Mo4S7Se [Cm]
functional: LDA
remark: doubtful
CBM effective mass: 0.63 m_0